Simulation summary

PET-MAD-S 1.6 (machine-learned potential) predicts that Ag2AuGaF6 [C2/m] has a volume of 14.0 Å³/atom.

DFT (PBEsol) predicts that Au7PdCu [P-31c, No. 163] has a formation energy of -0.03 eV/atom.